- As-doped Ge (Fd-3m, 3.12 at.% substitutional As, 1.4×10²¹ cm⁻³), periodic array of neutral dopants, at the undoped r2SCAN lattice, no spin-orbit coupling, conduction band edge taken at L: HSE06 on r2SCAN geometries (remark: not checked against measurements; the band edge that is followed isn't the host's outermost in this method) calculated E_C − E_V of the undoped host 0.733 eV
- Si3Ge (P-4m2) doped with 7.5×10²⁰ cm⁻³ phosphorus (2.08% of the Si sites), ordered alloy, periodic array of neutral dopants, site beside 4 Si, at the undoped r2SCAN lattice, site symmetry -42m, no spin-orbit coupling: TASK on r2SCAN geometries (remark: not checked against measurements) calculated E_C − E_V of the undoped host 0.757 eV